Simulation summary

| crystal | case | theory | remark | l = 0 component of the spin population in the atom's PAW augmentation sphere [electrons] | α minus β p-electron population in the atom's PAW sphere [electrons] | d-projected spin population within the atomic PAW sphere [electrons] |
|---|---|---|---|---|---|---|
| InGaZnO4 in the amorphous phase | Ga atom (neighbours O at 1.86, 1.86, 1.89 and 2.19 Å; H at 1.74 Å; nearest metal Zn at 3.03 Å; 1.74 Å from the defect) at an O vacancy holding one H (charge 0; as H on metal; the missing O was bonded to 2 In and 1 Zn; nearest metals In at 2.0 Å, In at 2.0 Å, Zn at 2.2 Å, Ga at 2.9 Å and Ga at 3.0 Å) | LAK on r²SCAN geometries | a learned potential made the glass; it may ionize in a larger cell; this form is never the stable one in HSE06 | 0.004 | 0.010 | 0.004 |